{"formula": "strontium iron nitride Sr2FeN2", "sg": "I4/mmm, tetragonal", "xc": "r²SCAN", "max. atomic moment [μB]": 1.99, "μ0M [T]": 0.28, "unsigned degree of spin polarisation at EF [%]": 88, "FM stabilisation energy against the most favourable competing order [meV per magnetic atom]": 58}
{"formula": "strontium nickel osmium oxide SrNiOsO6", "sg": "P312, trigonal", "xc": "r²SCAN+U", "remark": "the magnetic order is undecided", "max. atomic moment [μB]": 1.63, "μ0M [T]": 0.19, "FM stabilisation energy against the most favourable competing order [meV per magnetic atom]": 0.0}
{"formula": "europium rhodium boride EuRh3B2", "sg": "P6/mmm, hexagonal", "xc": "GGA-PBE", "max. atomic moment [μB]": 6.66, "μ0M [T]": 0.99, "unsigned degree of spin polarisation at EF [%]": 46, "FM stabilisation energy against the most favourable competing order [meV per magnetic atom]": 5, "experimental value": "EuRh3B2 (phase not stated): saturation moment per atom 0.0933 μB (ground state)"}
{"formula": "europium osmium phosphide EuOs2P2", "sg": "I4/mmm, tetragonal", "xc": "r²SCAN", "max. atomic moment [μB]": 6.79, "μ0M [T]": 0.90, "unsigned degree of spin polarisation at EF [%]": 35, "FM stabilisation energy against the most favourable competing order [meV per magnetic atom]": 10}